| crystal | space group | system | functional | remark | result |
|---|---|---|---|---|---|
| rock-salt cadmium monoxide | - | - | CHGNet 0.3.0 (machine-learned potential) | - | highest phonon frequency at q = 0 for the cell used in the calculation 384.5 cm⁻¹ |
| Tl2FeGeTe4 | I-42m | - | PET-OMat-S (machine-learned potential) | - | highest phonon frequency at q = 0 for the cell used in the calculation 237.6 cm⁻¹ |
| MgMnTe2 | P-4m2 | -1.2% uniaxial strain along [001] | PBE | - | highest phonon frequency at q = 0 for the cell used in the calculation 249.5 cm⁻¹; largest local magnetic moment (spin contribution) 4.163 Bohr magnetons; strain energy E_s 0.305 meV/atom; applied uniaxial stress (σ > 0 for tension) -0.243 GPa |
| orthorhombic WCrO₆ | Cmm2 | - | PET-OMat-S (machine-learned potential) | - | highest phonon frequency at q = 0 for the cell used in the calculation 953.5 cm⁻¹ |
| CsCl-type MnHg | Pm3̄m | - | SevenNet-0 (machine-learned potential) | - | highest phonon frequency at q = 0 for the cell used in the calculation 100.7 cm⁻¹ |
| Sn | Pm-3m | - | PET-MAD-S 1.6 (machine-learned potential) | - | highest phonon frequency at q = 0 for the cell used in the calculation 96.36 cm⁻¹ |
| CsCl-type common salt | - | - | PBE | - | highest phonon frequency at q = 0 for the cell used in the calculation 79.87 cm⁻¹; energy relative to the rock-salt phase 154.8 meV/atom |
| tetragonal BaSrZrTiO₆ | P4₂/mmc | - | PBEsol | - | highest phonon frequency at q = 0 for the cell used in the calculation 811.0 cm⁻¹; energy difference ΔE with respect to the F4̄3m ordered configuration -1.952 meV/atom |
| tetragonal Tl₂InSbS₄ | P4̄2c | - | LDA | - | highest phonon frequency at q = 0 for the cell used in the calculation 327.2 cm⁻¹; energy difference ΔE with respect to the I4̄2m ordered configuration 0.284 meV/atom |
| magnesium monoxide | - | - | PBE+U | - | highest phonon frequency at q = 0 for the cell used in the calculation 541.5 cm⁻¹ |
| tetragonal WTeO₆ | P4cc | - | PET-MAD-S 1.6 (machine-learned potential) | - | highest phonon frequency at q = 0 for the cell used in the calculation 1052 cm⁻¹ |
| tetragonal manganese monoselenide | I4̄m2 | -2% biaxial strain in the (110) plane | LDA | - | highest phonon frequency at q = 0 for the cell used in the calculation 249.8 cm⁻¹; largest local magnetic moment (spin contribution) 3.695 Bohr magnetons; strain energy E_s 1.855 meV/atom; half-trace of the in-plane stress tensor (compression negative) -0.650 GPa |
| orthorhombic WMo₃N₄ | Cmce | - | PET-MAD-S 1.6 (machine-learned potential) | doubtful: the cells may differ in a second way, such as a distortion that only some of them made, so their differences needn't come from the stated change | highest phonon frequency at q = 0 for the cell used in the calculation 606.5 cm⁻¹; energy difference ΔE with respect to the P63mc ordered configuration 22.88 meV/atom |
| tetragonal NaAg₂PS₄ | P4̄2₁m | - | LDA | - | highest phonon frequency at q = 0 for the cell used in the calculation 530.3 cm⁻¹; energy difference ΔE with respect to the I4̄2m ordered configuration 49.78 meV/atom |
| orthorhombic baria | Pbcm | on the lattice of PbO | rev-vdW-DF2 | - | highest phonon frequency at q = 0 for the cell used in the calculation 385.7 cm⁻¹ |
| tetragonal Pb₃CdTe₄ | I4/mmm | - | PET-OMat-S (machine-learned potential) | - | highest phonon frequency at q = 0 for the cell used in the calculation 110.9 cm⁻¹; energy difference ΔE with respect to the P4/mmm ordered configuration -0.368 meV/atom |
| cubic Na₃RbF₄ | Pm3̄m | - | PBE | - | highest phonon frequency at q = 0 for the cell used in the calculation 384.9 cm⁻¹; energy difference ΔE with respect to the Cmmm ordered configuration 59.50 meV/atom |
| cubic tin(II) oxide | Fm3̄m | - | CHGNet 0.3.0 (machine-learned potential) | - | highest phonon frequency at q = 0 for the cell used in the calculation 295.0 cm⁻¹ |
| orthorhombic Pb₅S₂Se₂Te | Amm2 | - | PET-OMAD-S (machine-learned potential) | - | highest phonon frequency at q = 0 for the cell used in the calculation 201.6 cm⁻¹; energy measured from that of the I4mm ordering with an unlike-pair fraction of 60% -0.182 meV/atom |
| monoclinic Li₂TaNbO₆ | C2/c | - | MACE-MPA-0 (machine-learned potential) | - | highest phonon frequency at q = 0 for the cell used in the calculation 726.0 cm⁻¹; energy difference ΔE with respect to the C2 ordered configuration -0.001 meV/atom |
| ZrHfSiO6 | P2221 | P2221 order with 100% unlike pairs | MACE-MPA-0 (machine-learned potential) | - | highest phonon frequency at q = 0 for the cell used in the calculation 942.0 cm⁻¹; energy difference ΔE with respect to the P2 ordered configuration -0.090 meV/atom |
| In4P2AsSb | I-42m | - | GFN1-xTB (tight binding) | - | highest phonon frequency at q = 0 for the cell used in the calculation 335.1 cm⁻¹; energy difference ΔE with respect to the Pmm2 ordered configuration -3.776 meV/atom |
| tetragonal AuScTe₂ | P4/mmm | - | PET-MAD-S 1.6 (machine-learned potential) | - | highest phonon frequency at q = 0 for the cell used in the calculation 124.9 cm⁻¹ |
| LiScZn2O4 | P4/mmm | - | rigid-ion Morse (force field) | - | highest phonon frequency at q = 0 for the cell used in the calculation 803.2 cm⁻¹ |
| cubic Fe₃CuZn₄ | Im3̄m | - | PET-OMat-S (machine-learned potential) | not the ground state | highest phonon frequency at q = 0 for the cell used in the calculation 266.9 cm⁻¹ |
| orthorhombic sodium metaborate | Amm2 | - | MACE-MPA-0 (machine-learned potential) | - | highest phonon frequency at q = 0 for the cell used in the calculation 1533 cm⁻¹ |
| gray antimony (Sb) | - | - | PBEsol | - | highest phonon frequency at q = 0 for the cell used in the calculation 139.7 cm⁻¹ |
| FeSbO4 | Cmmm | +2.4% uniaxial strain along [010], other dimensions held | PBEsol | - | highest phonon frequency at q = 0 for the cell used in the calculation 680.0 cm⁻¹; largest local magnetic moment (spin contribution) 3.704 Bohr magnetons; strain energy E_s 4.961 meV/atom; applied uniaxial stress (σ > 0 for tension) 5.654 GPa |
| orthorhombic MoFeCu₂ | Pmmm | - | EAM (force field) | doubtful: it relaxed to a cell whose proportions differ from the given one's by over 8% | highest phonon frequency at q = 0 for the cell used in the calculation 232.4 cm⁻¹ |
| orthorhombic YSc₂AlN₄ | Cccm | - | PET-OMAD-S (machine-learned potential) | - | highest phonon frequency at q = 0 for the cell used in the calculation 692.8 cm⁻¹; energy difference ΔE with respect to the I4/mmm ordered configuration 21.87 meV/atom |
| orthorhombic GeScBiTe₄ | Cccm | - | PET-OMat-S (machine-learned potential) | - | highest phonon frequency at q = 0 for the cell used in the calculation 225.9 cm⁻¹; energy difference ΔE with respect to the I4̄m2 ordered configuration -15.49 meV/atom |
| rhombohedral elemental bismuth | - | - | PET-OMat-S (machine-learned potential) | - | highest phonon frequency at q = 0 for the cell used in the calculation 93.15 cm⁻¹ |